Simulation summary

When PZT 50/50 (Pb₂ZrTiO₆) in Pmm2, no. 25 (+1% biaxial strain in (100), no Poisson relaxation) is calculated with LDA, the calculated band gap is 2.19 eV.